Relaxed structures from a DFT study of these cases:
- (cyclopentadienyl)tris(dimethylamido)hafnium adsorbed on α-cristobalite SiO2(101) with 4.9 NH2 per nm²
- the reaction N-H* + HfCp(NMe2)3 → N-Hf(C5H5)(NMe2)2* + HNMe2 (HfCp(NMe2)3 = (cyclopentadienyl)tris(dimethylamido)hafnium) on α-cristobalite SiO2(101) with 4.9 NH2 per nm²
- the reaction N-H* + HfCp(NMe2)3 → N-Hf(NMe2)3* + CpH (HfCp(NMe2)3 = (cyclopentadienyl)tris(dimethylamido)hafnium) on α-cristobalite SiO2(101) with 4.9 NH2 per nm²

They can include metastable forms and reference structures, such as a clean host or a free molecule. Learned potentials proposed many of the starting structures, and made any amorphous part.

A slab (H24N8O56Si32), relaxed in r2SCAN+rVV10 with the first 40 atoms held:
120
Lattice="12.8567 0 0 -2.0524 12.6918 0 0 0 30" pbc="T T F"
H 7.08 2.814 6
H 3.353 5.987 6
H -0.375 9.16 6
H 8.755 12.333 6
H 1.73 0.184 6.474
H 10.859 3.357 6.474
H 7.132 6.53 6.474
H 3.405 9.703 6.474
O 5.86 1.102 7.332
O 2.133 4.275 7.332
O 11.262 7.448 7.332
O 7.535 10.621 7.332
Si 6.589 2.542 7.355
Si 2.862 5.715 7.355
Si -0.866 8.888 7.355
Si 8.264 12.061 7.355
Si 2.254 0.294 7.843
O 9.266 0.518 7.774
Si 11.383 3.467 7.843
O 5.539 3.691 7.774
Si 7.656 6.64 7.843
O 1.812 6.864 7.774
Si 3.929 9.813 7.843
O 10.942 10.037 7.774
O 0 2.816 7.898
O 9.129 5.989 7.898
O 5.402 9.162 7.898
O 1.675 12.335 7.898
Si 5.232 0.017 8.345
O 2.383 1.84 8.29
Si 1.505 3.19 8.345
O 11.512 5.013 8.29
Si 10.634 6.363 8.345
O 7.785 8.186 8.29
Si 6.907 9.536 8.345
O 4.058 11.358 8.29
O 7.806 2.577 8.414
O 4.078 5.75 8.414
O 0.351 8.923 8.414
O 9.48 12.096 8.414
Si 9.104 1.719 8.852
O 10.409 2.673 8.866
Si 5.376 4.892 8.852
O 6.681 5.846 8.866
Si 1.648 8.065 8.852
O 2.953 9.018 8.865
Si 10.778 11.238 8.852
O -0.774 12.192 8.865
O 5.265 0.653 9.825
O 1.537 3.828 9.823
O 10.667 7.002 9.823
O 6.943 10.172 9.824
O 8.901 1.157 10.354
O 5.172 4.328 10.353
O 1.444 7.501 10.353
O 10.574 10.673 10.352
Si 4.66 0.424 11.298
O 0.158 2.18 11.33
Si 0.935 3.599 11.297
O 9.288 5.351 11.325
Si 10.063 6.771 11.296
O 5.554 8.528 11.327
Si 6.336 9.945 11.295
O 1.828 11.698 11.329
O 3.639 1.626 11.641
O -0.09 4.798 11.639
O 9.038 7.97 11.637
O 5.317 11.149 11.633
Si 9.463 1.328 11.861
Si 5.735 4.502 11.861
Si 2.006 7.672 11.861
Si -1.72 10.844 11.86
O 10.937 0.687 11.987
O 7.209 3.859 11.986
O 3.48 7.029 11.986
O -0.247 10.201 11.986
O 9.571 2.881 12.303
O 5.844 6.056 12.298
O 2.116 9.225 12.301
O -1.611 12.397 12.301
O 5.857 0.445 12.384
Si 12.459 1.088 12.389
O 2.135 3.625 12.377
Si 8.73 4.263 12.388
O 11.261 6.796 12.379
Si 5 7.436 12.387
O 7.532 9.965 12.382
Si 1.274 10.607 12.389
Si 3.439 2.754 12.793
Si -0.291 5.925 12.793
Si 8.838 9.096 12.792
Si 5.113 12.27 12.792
O 8.47 0.539 12.871
O 4.743 3.714 12.873
O 1.014 6.884 12.872
O 10.143 10.056 12.87
N 8.948 4.928 13.946
N 5.218 8.096 13.947
N 1.489 11.265 13.949
N -0.174 1.743 13.95
H -0.367 2.732 14.082
H 8.771 5.923 14.065
H 5.028 9.088 14.07
H 1.309 12.258 14.075
N 3.184 2.009 14.307
N -0.546 5.179 14.307
N 8.588 8.348 14.305
N 4.862 11.523 14.304
H 2.204 1.899 14.553
H 11.334 5.075 14.56
H 7.612 8.245 14.565
H 3.891 11.435 14.583
H 12.339 1.215 14.739
H 8.578 4.418 14.735
H 4.857 7.577 14.734
H 1.126 10.747 14.736
H 3.722 2.33 15.096
H 0.006 5.483 15.094
H 9.146 8.646 15.089
H 5.45 11.781 15.08

A slab (H24N8O56Si32), relaxed in r2SCAN+rVV10 with the first 40 atoms held:
120
Lattice="12.8567 0 0 -2.0524 12.6918 0 0 0 30" pbc="T T F"
H 7.08 2.814 6
H 3.353 5.987 6
H -0.375 9.16 6
H 8.755 12.333 6
H 1.73 0.184 6.474
H 10.859 3.357 6.474
H 7.132 6.53 6.474
H 3.405 9.703 6.474
O 5.86 1.102 7.332
O 2.133 4.275 7.332
O 11.262 7.448 7.332
O 7.535 10.621 7.332
Si 6.589 2.542 7.355
Si 2.862 5.715 7.355
Si -0.866 8.888 7.355
Si 8.264 12.061 7.355
Si 2.254 0.295 7.843
O 9.267 0.518 7.774
Si 11.383 3.467 7.843
O 5.539 3.691 7.774
Si 7.656 6.64 7.843
O 1.812 6.864 7.774
Si 3.929 9.813 7.843
O 10.941 10.037 7.774
O 0 2.816 7.898
O 9.129 5.989 7.898
O 5.402 9.162 7.898
O 1.675 12.335 7.898
Si 5.232 0.017 8.345
O 2.383 1.84 8.29
Si 1.505 3.19 8.345
O 11.512 5.013 8.29
Si 10.634 6.363 8.345
O 7.785 8.186 8.29
Si 6.907 9.536 8.345
O 4.058 11.358 8.29
O 7.806 2.577 8.414
O 4.078 5.75 8.414
O 0.351 8.923 8.414
O 9.481 12.096 8.414
Si 9.103 1.719 8.852
O 10.408 2.673 8.865
Si 5.376 4.892 8.852
O 6.681 5.845 8.865
Si 1.649 8.065 8.851
O 2.954 9.019 8.865
Si 10.778 11.238 8.852
O -0.774 12.191 8.865
O 5.265 0.652 9.825
O 1.541 3.827 9.823
O 10.664 6.999 9.825
O 6.941 10.176 9.821
O 8.899 1.155 10.352
O 5.172 4.328 10.353
O 1.445 7.501 10.352
O 10.574 10.673 10.353
Si 4.661 0.424 11.298
O 0.157 2.179 11.327
Si 0.935 3.598 11.295
O 9.285 5.35 11.33
Si 10.064 6.768 11.3
O 5.562 8.526 11.326
Si 6.337 9.946 11.293
O 1.829 11.698 11.33
O 3.64 1.626 11.641
O -0.087 4.8 11.632
O 9.039 7.966 11.648
O 5.312 11.145 11.632
Si 9.463 1.325 11.86
Si 5.735 4.501 11.86
Si 2.009 7.672 11.859
Si -1.72 10.846 11.861
O 10.937 0.684 11.984
O 7.208 3.856 11.986
O 3.484 7.032 11.984
O -0.247 10.202 11.986
O 9.57 2.877 12.302
O 5.846 6.054 12.3
O 2.116 9.225 12.3
O -1.61 12.399 12.301
O 5.858 0.445 12.384
Si 12.457 1.089 12.387
O 2.132 3.622 12.38
Si 8.729 4.259 12.389
O 11.262 6.789 12.383
Si 5.005 7.436 12.386
O 7.537 9.975 12.373
Si 1.274 10.606 12.388
Si 3.437 2.754 12.794
Si -0.287 5.921 12.792
Si 8.837 9.101 12.794
Si 5.112 12.267 12.791
O 8.47 0.534 12.869
O 4.742 3.714 12.872
O 1.018 6.882 12.869
O 10.143 10.058 12.873
N -0.182 1.75 13.946
N 8.946 4.919 13.95
N 5.224 8.097 13.946
N 1.49 11.264 13.95
H -0.368 2.743 14.068
H 8.765 5.911 14.076
H 5.04 9.091 14.068
H 1.304 12.256 14.074
N 3.182 2.013 14.309
N -0.533 5.167 14.303
N 8.575 8.364 14.312
N 4.864 11.513 14.301
H 7.593 8.239 14.539
H 2.206 1.908 14.566
H 11.352 5.079 14.58
H 3.891 11.422 14.574
H 12.31 1.234 14.734
H 8.583 4.401 14.737
H 4.861 7.581 14.734
H 1.126 10.745 14.736
H 3.739 2.31 15.094
H 0.05 5.437 15.079
H 9.084 8.718 15.107
H 5.442 11.788 15.08

A slab (C9H40HfN10O56Si32), relaxed in r2SCAN+rVV10 with the first 40 atoms held:
148
Lattice="12.8567 0 0 -2.0524 12.6918 0 0 0 30" pbc="T T F"
H 7.08 2.814 6
H 3.353 5.987 6
H -0.375 9.16 6
H 8.755 12.333 6
H 1.73 0.184 6.474
H 10.859 3.357 6.474
H 7.132 6.53 6.474
H 3.405 9.703 6.474
O 5.86 1.102 7.332
O 2.133 4.275 7.332
O 11.262 7.448 7.332
O 7.535 10.621 7.332
Si 6.589 2.542 7.355
Si 2.862 5.715 7.355
Si -0.866 8.888 7.355
Si 8.264 12.061 7.355
Si 2.254 0.295 7.843
O 9.267 0.518 7.774
Si 11.383 3.467 7.843
O 5.539 3.691 7.774
Si 7.656 6.64 7.843
O 1.812 6.864 7.774
Si 3.929 9.813 7.843
O 10.941 10.037 7.774
O 0 2.816 7.898
O 9.129 5.989 7.898
O 5.402 9.162 7.898
O 1.675 12.335 7.898
Si 5.232 0.017 8.345
O 2.383 1.84 8.29
Si 1.505 3.19 8.345
O 11.512 5.013 8.29
Si 10.634 6.363 8.345
O 7.785 8.186 8.29
Si 6.907 9.536 8.345
O 4.058 11.358 8.29
O 7.806 2.577 8.414
O 4.078 5.75 8.414
O 0.351 8.923 8.414
O 9.481 12.096 8.414
Si 5.376 4.893 8.849
Si 1.649 8.066 8.849
Si 9.104 1.718 8.851
O 10.407 2.674 8.866
O 6.682 5.845 8.867
O 2.955 9.018 8.865
Si 10.779 11.237 8.851
O -0.774 12.193 8.865
O 5.283 0.65 9.824
O 1.511 3.83 9.831
O 10.649 7.021 9.81
O 6.956 10.16 9.831
O 8.91 1.141 10.349
O 5.162 4.327 10.347
O 1.449 7.493 10.346
O 10.587 10.664 10.35
Si 4.692 0.389 11.296
O 0.202 2.133 11.335
Si 0.955 3.565 11.321
O 9.36 5.332 11.347
Si 10.097 6.774 11.298
Si 6.372 9.924 11.312
O 1.886 11.649 11.31
O 5.617 8.494 11.351
O 3.652 1.573 11.644
O 9.048 7.932 11.694
O 5.337 11.113 11.651
Si 5.76 4.471 11.842
O -0.095 4.713 11.759
Si 2.04 7.641 11.843
Si 9.49 1.292 11.852
O 7.246 3.842 11.901
O 3.52 7.008 11.936
Si -1.685 10.812 11.851
O 10.966 0.654 11.966
O -0.206 10.177 11.957
O 9.604 2.846 12.295
O 5.87 6.014 12.32
O 11.346 6.851 12.312
O 2.14 9.184 12.321
O -1.581 12.359 12.311
O 5.89 0.423 12.38
Si 12.486 1.046 12.386
O 2.182 3.591 12.374
Si 8.756 4.222 12.355
Si 5.03 7.4 12.388
O 7.57 9.968 12.399
Si 1.313 10.58 12.385
Si 3.479 2.709 12.791
Si -0.277 5.924 12.834
Si 8.861 9.089 12.827
Si 5.138 12.243 12.803
O 8.502 0.506 12.868
O 4.797 3.654 12.858
O 1.076 6.822 12.853
O 10.199 10.005 12.862
N 8.919 4.841 13.943
N 1.52 11.258 13.933
N -0.16 1.695 13.955
N 5.203 8.046 13.959
H 1.355 12.255 14.048
H -0.379 2.673 14.105
H 8.579 5.784 14.095
H -0.478 8.659 14.087
H 5.018 9.037 14.094
N 3.24 1.971 14.309
N 4.882 11.511 14.319
H 11.291 4.957 14.381
N -0.639 5.398 14.405
N 8.565 8.49 14.389
H 2.269 1.855 14.577
H 7.612 8.213 14.592
H 3.912 11.426 14.601
H 12.384 1.147 14.743
H 8.617 4.248 14.704
H 4.848 7.514 14.741
H 1.158 10.748 14.728
H 9.248 7.931 14.878
H 3.796 2.281 15.091
H 1.932 7.963 15.058
C -0.209 8.574 15.129
H 5.484 11.74 15.093
H 1.761 4.296 15.429
C 1.06 8.208 15.648
H 10.744 9.084 16.147
Hf -0.412 6.299 16.247
C -1.078 8.782 16.221
C 1.877 4.236 16.513
H 1.829 3.171 16.795
H 11.159 3.921 16.82
H 2.891 4.589 16.768
H 9.423 4.276 16.866
C 0.975 8.212 17.063
N 0.848 4.998 17.184
N 10.683 5.946 17.211
C 10.394 4.523 17.32
H 8.661 6.533 17.366
C -0.349 8.553 17.417
H 1.774 7.965 17.746
C 9.637 6.714 17.843
H 9.841 7.782 17.789
H 10.356 4.199 18.371
H -0.738 8.62 18.422
C 0.971 4.92 18.622
H 9.524 6.442 18.904
H 0.897 3.88 18.976
H 1.936 5.314 18.98
H 0.175 5.49 19.11

A slab (C9H40HfN10O56Si32), relaxed in r2SCAN+rVV10 with the first 40 atoms held:
148
Lattice="12.8567 0 0 -2.0524 12.6918 0 0 0 30" pbc="T T F"
H 7.08 2.814 6
H 3.353 5.987 6
H -0.375 9.16 6
H 8.755 12.333 6
H 1.73 0.184 6.474
H 10.859 3.357 6.474
H 7.132 6.53 6.474
H 3.405 9.703 6.474
O 5.86 1.102 7.332
O 2.133 4.275 7.332
O 11.262 7.448 7.332
O 7.535 10.621 7.332
Si 6.589 2.542 7.355
Si 2.862 5.715 7.355
Si -0.866 8.888 7.355
Si 8.264 12.061 7.355
Si 2.254 0.294 7.843
O 9.266 0.518 7.774
Si 11.383 3.467 7.843
O 5.539 3.691 7.774
Si 7.656 6.64 7.843
O 1.812 6.864 7.774
Si 3.929 9.813 7.843
O 10.942 10.037 7.774
O 0 2.816 7.898
O 9.129 5.989 7.898
O 5.402 9.162 7.898
O 1.675 12.335 7.898
Si 5.232 0.017 8.345
O 2.383 1.84 8.29
Si 1.505 3.19 8.345
O 11.512 5.013 8.29
Si 10.634 6.363 8.345
O 7.785 8.186 8.29
Si 6.907 9.536 8.345
O 4.058 11.358 8.29
O 7.806 2.577 8.414
O 4.078 5.75 8.414
O 0.351 8.923 8.414
O 9.48 12.096 8.414
Si 1.649 8.067 8.85
Si 9.103 1.719 8.852
O 10.408 2.672 8.866
Si 5.376 4.893 8.852
O 6.681 5.846 8.866
O 2.955 9.019 8.866
Si 10.778 11.238 8.852
O -0.773 12.191 8.866
O 5.269 0.647 9.826
O 1.54 3.825 9.826
O 10.655 7.009 9.819
O 6.942 10.175 9.823
O 8.898 1.15 10.352
O 5.178 4.329 10.354
O 1.447 7.507 10.352
O 10.574 10.674 10.354
Si 4.67 0.405 11.299
O 0.177 2.154 11.321
Si 0.943 3.58 11.3
O 9.328 5.334 11.344
Si 10.081 6.766 11.301
O 5.585 8.505 11.323
Si 6.348 9.932 11.297
O 1.854 11.67 11.331
O 3.64 1.598 11.643
O -0.094 4.763 11.656
O 9.033 7.94 11.667
O 5.313 11.12 11.65
Si 9.469 1.309 11.858
Si 5.747 4.488 11.861
Si 2.014 7.662 11.857
Si -1.712 10.836 11.859
O 10.944 0.668 11.97
O 7.227 3.86 11.978
O 3.493 7.033 11.977
O -0.239 10.191 11.975
O 9.578 2.858 12.31
O 5.842 6.036 12.321
O 2.108 9.206 12.339
O -1.605 12.384 12.313
O 5.87 0.436 12.382
Si 12.462 1.075 12.383
O 2.144 3.603 12.382
Si 8.749 4.247 12.394
O 11.304 6.822 12.351
Si 5.015 7.427 12.389
O 7.552 9.966 12.375
Si 1.276 10.599 12.4
Si 3.446 2.729 12.794
Si -0.29 5.9 12.807
Si 8.847 9.088 12.8
Si 5.118 12.253 12.799
O 8.482 0.513 12.869
O 4.762 3.677 12.861
O 1.039 6.845 12.86
O 10.16 10.036 12.87
N -0.196 1.748 13.941
N 5.23 8.099 13.943
N 8.967 4.894 13.959
N 1.469 11.277 13.954
H -0.377 2.742 14.052
H 8.826 5.891 14.098
H 5.053 9.094 14.066
H 1.291 12.274 14.055
N 3.194 1.993 14.312
N -0.547 5.258 14.346
N 8.616 8.37 14.334
N 4.862 11.518 14.317
H 11.334 4.952 14.423
H -1.002 8.394 14.514
H 2.227 1.956 14.616
H 7.639 8.213 14.566
H 3.887 11.425 14.583
H 12.29 1.24 14.731
H 8.606 4.38 14.749
H 2.735 6.095 14.651
H 4.882 7.584 14.739
H 1.078 10.777 14.741
H 1.648 8.444 14.949
H 3.812 2.22 15.074
H 3.706 4.717 15.145
H 9.097 8.797 15.112
H 5.43 11.804 15.098
C 3.121 5.564 15.528
C -0.515 8.285 15.473
C 0.886 8.314 15.705
H 3.823 6.234 16.059
Hf 0.196 5.959 16.153
H -0.072 3.336 16.402
N 2.049 5.131 16.397
C -1.148 8.048 16.712
H 11.067 3.102 16.763
H 10.647 7.932 16.869
C 1.111 8.116 17.089
H 3.072 3.47 17.206
C 12.008 3.518 17.154
N 11.887 4.94 17.45
C 2.551 4.387 17.526
H 2.074 8.069 17.574
C -0.144 7.939 17.709
H 12.286 2.945 18.05
H 3.276 4.973 18.116
H 1.738 4.096 18.193
H 9.922 4.773 18.194
C 10.907 5.174 18.48
H 10.791 6.239 18.672
H -0.305 7.745 18.759
H 11.19 4.685 19.424

A slab (C6H41HfN11O56Si32), relaxed in r2SCAN+rVV10 with the first 40 atoms held:
147
Lattice="12.8567 0 0 -2.0524 12.6918 0 0 0 30" pbc="T T F"
H 7.08 2.814 6
H 3.353 5.987 6
H -0.375 9.16 6
H 8.755 12.333 6
H 1.73 0.184 6.474
H 10.859 3.357 6.474
H 7.132 6.53 6.474
H 3.405 9.703 6.474
O 5.86 1.102 7.332
O 2.133 4.275 7.332
O 11.262 7.448 7.332
O 7.535 10.621 7.332
Si 6.589 2.542 7.355
Si 2.862 5.715 7.355
Si -0.866 8.888 7.355
Si 8.264 12.061 7.355
Si 2.254 0.294 7.843
O 9.266 0.518 7.774
Si 11.383 3.467 7.843
O 5.539 3.691 7.774
Si 7.656 6.64 7.843
O 1.812 6.864 7.774
Si 3.929 9.813 7.843
O 10.942 10.037 7.774
O 0 2.816 7.898
O 9.129 5.989 7.898
O 5.402 9.162 7.898
O 1.675 12.335 7.898
Si 5.232 0.017 8.345
O 2.383 1.84 8.29
Si 1.505 3.19 8.345
O 11.512 5.013 8.29
Si 10.634 6.363 8.345
O 7.785 8.186 8.29
Si 6.907 9.536 8.345
O 4.058 11.358 8.29
O 7.806 2.577 8.414
O 4.078 5.75 8.414
O 0.351 8.923 8.414
O 9.48 12.096 8.414
Si 9.103 1.72 8.855
O 10.409 2.672 8.866
Si 5.375 4.892 8.852
O 6.681 5.845 8.866
Si 1.648 8.065 8.852
O 2.954 9.018 8.866
Si 10.778 11.239 8.852
O -0.773 12.192 8.866
O 5.254 0.66 9.821
O 1.537 3.827 9.823
O 10.678 7.003 9.822
O 6.949 10.167 9.826
O 8.9 1.167 10.362
O 5.164 4.33 10.354
O 1.442 7.498 10.351
O 10.577 10.678 10.354
Si 4.672 0.426 11.302
O 0.175 2.163 11.331
Si 0.939 3.59 11.297
O 9.303 5.328 11.3
Si 10.067 6.754 11.287
O 5.559 8.518 11.327
Si 6.338 9.936 11.296
O 1.857 11.691 11.346
O -0.094 4.781 11.643
O 9.032 7.946 11.627
O 5.318 11.138 11.628
O 3.632 1.61 11.66
Si 9.455 1.327 11.874
Si 5.733 4.5 11.859
Si 2.004 7.662 11.86
Si -1.718 10.838 11.863
O 10.935 0.696 11.997
O 7.208 3.859 11.971
O 3.479 7.021 11.983
O -0.238 10.211 11.986
O 9.552 2.876 12.34
O 5.841 6.05 12.306
O 2.115 9.212 12.306
O -1.628 12.385 12.327
O 5.888 0.474 12.361
Si 12.459 1.088 12.399
O 2.142 3.628 12.375
Si 8.724 4.271 12.384
O 11.257 6.781 12.381
Si 4.998 7.43 12.386
O 7.534 9.949 12.386
Si 1.284 10.601 12.396
Si 3.44 2.751 12.8
Si -0.295 5.911 12.794
Si 8.838 9.071 12.783
Si 5.105 12.249 12.801
O 8.479 0.511 12.879
O 4.748 3.706 12.875
O 1.012 6.869 12.868
O 10.153 10.019 12.857
N 8.923 4.986 13.92
N 5.203 8.095 13.948
N -0.176 1.762 13.952
H 8.753 5.987 14
N 1.506 11.244 13.962
H -0.349 2.759 14.063
H 5.029 9.09 14.061
H 1.358 12.24 14.1
N 3.188 2.02 14.324
N -0.548 5.168 14.31
N 8.584 8.322 14.295
N 4.837 11.554 14.319
H 7.102 2.562 14.421
H 3.859 11.255 14.386
H 2.206 1.866 14.539
H 11.335 5.081 14.579
H 7.617 8.282 14.599
H 12.302 1.261 14.743
H 8.538 4.512 14.724
H 4.817 7.587 14.731
H 1.138 10.73 14.749
H 8.166 12.432 14.716
H 3.66 2.424 15.119
H 0.026 5.448 15.089
H 9.205 8.534 15.06
H 9.079 10.965 15.06
H 5.93 1.597 15.305
H 9.521 2.555 15.26
C 6.821 2.222 15.429
C 8.581 11.822 15.529
H 6.53 3.107 16.017
H 9.359 12.418 16.037
N 7.886 1.479 16.079
Hf 5.684 12.155 16.109
C 9.09 2.263 16.232
N 7.545 11.42 16.461
H 9.848 1.697 16.778
H 8.897 3.187 16.8
H 4.897 9.642 16.783
H 8.49 9.645 17.119
H 3.21 9.808 17.291
C 4.242 10.103 17.537
C 8.054 10.576 17.513
N 4.409 11.544 17.549
H 8.845 11.079 18.09
H 7.257 10.305 18.209
H 2.502 11.994 18.336
H 5.771 0.586 18.48
H 4.499 9.648 18.505
C 3.567 12.198 18.52
H 3.788 11.862 19.544

A slab (C6H41HfN11O56Si32), relaxed in r2SCAN+rVV10 with the first 40 atoms held:
147
Lattice="12.8567 0 0 -2.0524 12.6918 0 0 0 30" pbc="T T F"
H 7.08 2.814 6
H 3.353 5.987 6
H -0.375 9.16 6
H 8.755 12.333 6
H 1.73 0.184 6.474
H 10.859 3.357 6.474
H 7.132 6.53 6.474
H 3.405 9.703 6.474
O 5.86 1.102 7.332
O 2.133 4.275 7.332
O 11.262 7.448 7.332
O 7.535 10.621 7.332
Si 6.589 2.542 7.355
Si 2.862 5.715 7.355
Si -0.866 8.888 7.355
Si 8.264 12.061 7.355
Si 2.254 0.294 7.843
O 9.266 0.518 7.774
Si 11.383 3.467 7.843
O 5.539 3.691 7.774
Si 7.656 6.64 7.843
O 1.812 6.864 7.774
Si 3.929 9.813 7.843
O 10.942 10.037 7.774
O 0 2.816 7.898
O 9.129 5.989 7.898
O 5.402 9.162 7.898
O 1.675 12.335 7.898
Si 5.232 0.017 8.345
O 2.383 1.84 8.29
Si 1.505 3.19 8.345
O 11.512 5.013 8.29
Si 10.634 6.363 8.345
O 7.785 8.186 8.29
Si 6.907 9.536 8.345
O 4.058 11.358 8.29
O 7.806 2.577 8.414
O 4.078 5.75 8.414
O 0.351 8.923 8.414
O 9.48 12.096 8.414
Si 9.103 1.72 8.855
O 10.409 2.672 8.866
Si 5.375 4.892 8.853
O 6.681 5.845 8.866
Si 1.648 8.065 8.852
O 2.953 9.018 8.865
Si 10.778 11.239 8.851
O -0.774 12.192 8.866
O 5.255 0.661 9.82
O 1.536 3.828 9.824
O 10.674 7.002 9.822
O 6.951 10.166 9.826
O 8.901 1.168 10.362
O 5.167 4.33 10.354
O 1.441 7.497 10.351
O 10.577 10.677 10.353
Si 4.671 0.429 11.301
O 0.17 2.167 11.328
Si 0.938 3.592 11.297
O 9.302 5.33 11.307
Si 10.066 6.757 11.29
O 5.559 8.52 11.329
Si 6.34 9.938 11.296
O 1.853 11.695 11.344
O -0.093 4.785 11.645
O 9.032 7.949 11.63
O 5.32 11.141 11.624
O 3.635 1.616 11.656
Si 9.455 1.328 11.875
Si 5.733 4.5 11.861
Si 2.006 7.663 11.858
Si -1.717 10.84 11.861
O 10.935 0.696 11.999
O 7.208 3.859 11.977
O 3.48 7.02 11.979
O -0.237 10.211 11.982
O 9.553 2.876 12.341
O 5.844 6.052 12.304
O 2.118 9.214 12.302
O -1.625 12.388 12.322
O 5.886 0.473 12.361
Si 12.46 1.09 12.397
O 2.139 3.625 12.377
Si 8.725 4.27 12.388
O 11.258 6.785 12.38
Si 4.998 7.431 12.386
O 7.534 9.952 12.387
Si 1.285 10.601 12.392
Si 3.439 2.753 12.801
Si -0.293 5.916 12.796
Si 8.84 9.076 12.785
Si 5.105 12.249 12.798
O 8.477 0.514 12.88
O 4.747 3.709 12.877
O 1.014 6.873 12.869
O 10.154 10.025 12.857
N -0.172 1.764 13.95
N 8.925 4.98 13.928
N 5.2 8.093 13.949
H 8.755 5.981 14.011
N 1.507 11.241 13.96
H -0.35 2.76 14.062
H 5.018 9.087 14.062
H 1.345 12.235 14.102
N 3.188 2.02 14.323
N -0.549 5.179 14.313
N 8.593 8.332 14.3
N 4.836 11.549 14.314
H 3.858 11.253 14.382
H 7.113 2.612 14.515
H 2.208 1.881 14.552
H 11.334 5.089 14.583
H 7.629 8.294 14.612
H 12.316 1.26 14.743
H 8.538 4.503 14.729
H 4.819 7.581 14.731
H 1.154 10.717 14.747
H 8.167 12.511 14.724
H 9.124 11.061 15.022
H 3.687 2.396 15.115
H 0.029 5.452 15.092
H 9.22 8.55 15.058
H 5.926 1.548 15.249
C 6.78 2.194 15.476
H 9.464 2.631 15.49
C 8.601 11.889 15.517
H 9.361 12.491 16.044
N 7.831 1.446 16.143
H 6.418 3.026 16.101
Hf 5.694 12.117 16.11
C 8.994 2.261 16.416
N 7.578 11.431 16.437
H 5.024 9.561 16.739
H 9.745 1.685 16.961
H 8.737 3.136 17.032
H 8.587 9.678 17.065
H 3.339 9.641 17.275
C 4.36 9.977 17.512
C 8.117 10.586 17.475
N 4.466 11.423 17.552
H 8.889 11.108 18.06
H 7.33 10.274 18.165
H 2.554 11.775 18.379
H 5.771 0.413 18.534
H 4.652 9.514 18.466
C 3.613 12.019 18.551
H 3.867 11.669 19.562
